We ran r2SCAN+rVV10 on rhombohedral lithium niobate in R3c (ε_biax = +1% in the (0001) plane) and found that its energy relative to the unstrained cell is 1.520 meV/atom and its mean in-plane stress, positive in tension is 2.292 GPa.
When CuMgKS₂ in P2/c (under +4.5% shear between [001] and [010]) is calculated with GGA-PBEsol, the energy relative to the unstrained cell is 2.339 meV/atom and the shear stress is 0.726 GPa.
When Al₂AuAgO₄ in P6̄m2 (+3% uniaxial deformation along [0001], cell otherwise fixed) is calculated with r2SCAN+D3(BJ), the energy relative to the unstrained cell is 14.23 meV/atom and the uniaxial stress, positive in tension is 13.98 GPa.
When anatase titanium dioxide (ε_biax = -1% in the (100) plane) is calculated with GFN1-xTB (tight binding), the energy relative to the unstrained cell is 0.784 meV/atom and the mean in-plane stress, positive in tension is -1.247 GPa.
When Cu2SiS3 in Cmc21 (+2.25% biaxial strain in the (010) plane, other dimensions held) is calculated with r2SCAN-L, the energy relative to the unstrained cell is 9.778 meV/atom and the mean in-plane stress, positive in tension is 3.946 GPa.
When ordered In₀.₂₅Al₀.₇₅Sb₀.₅P₀.₅ in P3m1 (+1% uniaxial deformation along [11̄00]) is calculated with PET-MAD-S 1.6 (machine-learned potential), the energy relative to the unstrained cell is 0.648 meV/atom and the uniaxial stress, positive in tension is 0.811 GPa.
We ran Tersoff (force field) on beryllium oxide (BeO) in P4₂/mnm (ε_biax = +4.5% in the (110) plane) and found that its energy relative to the unstrained cell is 35.49 meV/atom and its mean in-plane stress, positive in tension is 14.39 GPa.
We ran PET-OMat-S (machine-learned potential) on wurtzite cadmium selenide in P6₃mc (ε_biax = -0.5% in the (0001) plane) and found that its energy relative to the unstrained cell is 0.378 meV/atom and its mean in-plane stress, positive in tension is -0.406 GPa.
We ran PET-MAD-S 1.6 (machine-learned potential) on CdAs2 in I4122 (-3% biaxial strain in the (001) plane) and found that its energy relative to the unstrained cell is 8.896 meV/atom and its mean in-plane stress, positive in tension is -1.858 GPa.
We ran GGA-PBEsol on rutile tin dioxide in P4₂/mnm ((110) plane strained biaxially by +3.6%, remaining dimensions unchanged) and found that its energy relative to the unstrained cell is 46.48 meV/atom and its mean in-plane stress, positive in tension is 15.63 GPa.
When kesterite ZnCu₂GeTe₄ (ε_biax = -0.5% in the (001) plane) is calculated with r2SCAN meta-GGA, the energy relative to the unstrained cell is 0.319 meV/atom and the mean in-plane stress, positive in tension is -0.376 GPa.
When GaAuTe₂ in I4̄2d (+1.2% uniaxial deformation along [110]) is calculated with GGA-PBEsol, the energy relative to the unstrained cell is 0.775 meV/atom and the uniaxial stress, positive in tension is 0.701 GPa.
When 2H-SiC in P63mc (+4.5% shear strain between [1-100] and [11-20]) is calculated with Tersoff (force field), the energy relative to the unstrained cell is 11.94 meV/atom and the shear stress is 8.195 GPa.
When HfFe₄Si₃ in P4/mmm ((001) plane strained biaxially by -3%, remaining dimensions unchanged) is calculated with HSE06 hybrid DFT, the energy relative to the unstrained cell is 43.20 meV/atom and the mean in-plane stress, positive in tension is -22.08 GPa.
When HgBa₂O₂Br₂ in C2/m (+2.4% uniaxial deformation along [001]) is calculated with r2SCAN meta-GGA, the energy relative to the unstrained cell is 1.948 meV/atom and the uniaxial stress, positive in tension is 0.968 GPa.
When Cu₂SrO₂ in I4₁/amd (+1.6% uniaxial deformation along [110], cell otherwise fixed) is calculated with rigid-ion Morse (force field) (remark: doubtful: it relaxed to a cell whose proportions differ from the given one's by over 8%), the energy relative to the unstrained cell is 0.793 meV/atom and the uniaxial stress, positive in tension is 1.149 GPa.
We ran r2SCAN meta-GGA on WBa₂O₅ in Pnma (+3.6% uniaxial deformation along [100]) and found that its energy relative to the unstrained cell is 5.364 meV/atom and its uniaxial stress, positive in tension is 2.647 GPa.
When HfCdN₂ in R3̄m (ε_biax = -1.6% in the (0001) plane) is calculated with DFT-LDA, the energy relative to the unstrained cell is 9.621 meV/atom and the mean in-plane stress, positive in tension is -7.756 GPa.
We ran PET-OMat-S+D3(BJ) (machine-learned potential) on copper metasilicate (CuSiO₃) in Pmma (-1.5% uniaxial deformation along [010]) (remark: not the ground state) and found that its energy relative to the unstrained cell is 2.528 meV/atom and its uniaxial stress, positive in tension is -4.687 GPa.
We ran MACE-MPA-0 (machine-learned potential) on Mn₃Al₂Hf in P4/mmm (under +1.8% shear between [100] and [001]) and found that its energy relative to the unstrained cell is 1.330 meV/atom and its shear stress is 1.661 GPa.
We ran DFT-LDA on Al₄N₃P in Pm ((001) plane strained biaxially by +3%, remaining dimensions unchanged) and found that its energy relative to the unstrained cell is 23.43 meV/atom and its mean in-plane stress, positive in tension is 9.717 GPa.
When sulfur (S) in P3₂21 (under +3.6% shear between [11̄00] and [112̄0]) is calculated with r2SCAN+D3(BJ), the energy relative to the unstrained cell is 0.630 meV/atom and the shear stress is 0.237 GPa.
We ran PET-OMat-S (machine-learned potential) on Cs4BaSr3Bi4 in I-42m (+0.8% biaxial strain in the (001) plane) and found that its energy relative to the unstrained cell is 0.410 meV/atom and its mean in-plane stress, positive in tension is 0.152 GPa.
When AlBN₂ in R3m (+1.5% uniaxial deformation along [0001], cell otherwise fixed) is calculated with GGA-PBEsol, the energy relative to the unstrained cell is 3.775 meV/atom and the uniaxial stress, positive in tension is 9.921 GPa.